According to HSE, Fe on Ge's site in diamond-cubic Ge (Fd-3m) (at the measured lattice, charge -2, spin 2, about D2d symmetry, nucleus: Ge with 4 Ge at 2.44 to 2.45 Å, 6.18 Å from the atom with the most spin, mean of 8 alike) (remark: the isotropic part lacks core polarization) has an isotropic hyperfine coupling A_iso of the ⁷³Ge nucleus of -2.06 MHz and a uniaxial part (A∥ − A_iso)/2 of the Ge-73 hyperfine tensor of -0.13 MHz.

At the r²SCAN on HSE06 geometries level, Au on Ge's site in rutile GeO2 (P42/mnm) (charge 0, spin 1/2, about C2h symmetry, nucleus: Ge with 6 O at 1.86 to 1.91 Å, 3.47 Å from the atom with the most spin, mean of 4 alike) (remark: the isotropic part lacks core polarization) shows an isotropic hyperfine coupling A_iso of the ⁷³Ge nucleus of -3.00 MHz and a uniaxial part (A∥ − A_iso)/2 of the Ge-73 hyperfine tensor of -0.15 MHz.